r2SCAN on HSE06 geometries gives C on O's site next to Ta on Hf's site in HfZrO4 in Pc (polar orthorhombic phase, Hf and Zr in alternate (001) planes, charge 0, spin 1/2, on the O site with 2 Hf and 1 Zr at a mean 2.11 Å, about C1 symmetry) (remark: this charge is never the stable one) a total spin-up minus spin-down population of the C atoms of 0.67 electrons, a total spin-up minus spin-down population of the Hf atoms of 0.01 electrons, a total spin-up minus spin-down population of the O atoms of 0.25 electrons, a total spin-up minus spin-down population of the Ta atoms of 0.06 electrons and a total spin-up minus spin-down population of the Zr atoms of 0.01 electrons.

ωB97X-D3(BJ) gives the transition state of the gas-phase protolysis Al(CH3)2Cl + CH3C(O)OH → Al(CH3C(O)O)(CH3)2 + HCl (singlet path) a bond-forming H···Cl distance of 1.31 angstrom and a MBO of the forming H–Cl bond of 0.89.